DFT results

Within r2SCAN+rVV10, rocksalt ZrSe is found to have a net magnetic moment μ of 0.00 μB/atom. Within r2SCAN meta-GGA, RhF6 [R-3] is found to have a net magnetic moment μ of 0.00 μB/atom. Within r2SCAN meta-GGA, CaSO4 [P213] is found to have a net magnetic moment μ of 0.00 μB/atom. Ir2SiS3 [P21] was studied in r2SCAN+rVV10, where its net magnetic moment μ equals 0.00 μB/atom. Nb3Zr2Si4 [P41212] was studied in r2SCAN meta-GGA, where its net magnetic moment μ equals 0.00 μB/atom. HAsOI2 [P-1] was studied in r2SCAN+D4, where its net magnetic moment μ equals 0.00 μB/atom. Within r2SCAN meta-GGA, Ti2Y2O5S2 [I4/mmm] is found to have a net magnetic moment μ of 0.00 μB/atom. Within r2SCAN meta-GGA, Cu3K3Si2O7 [R32] is found to have a net magnetic moment μ of 0.00 μB/atom. Within r2SCAN meta-GGA, TiCoAl2 [Cmcm] is found to have a net magnetic moment μ of 0.00 μB/atom. Within r2SCAN meta-GGA, Li2IBr [I-42d] is found to have a net magnetic moment μ of 0.00 μB/atom. AuNaSb [P63mc] was studied in r2SCAN meta-GGA, where its net magnetic moment μ equals 0.00 μB/atom. Au2Gd [Imma] was studied in r2SCAN meta-GGA, where its net magnetic moment μ equals 2.49 μB/atom. TaAs [I41md] was studied in DFT (PBE), where its net magnetic moment μ equals 0.00 μB/atom. Within r2SCAN meta-GGA, Pd2Rh2Ti [Cmmm] is found to have a net magnetic moment μ of 0.00 μB/atom. Li2WO4·H2O [Pna21] was studied in r2SCAN+rVV10, where its net magnetic moment μ equals 0.00 μB/atom. LiTaW3B5 [P-1] was studied in DFT (PBE), where its net magnetic moment μ equals 0.00 μB/atom.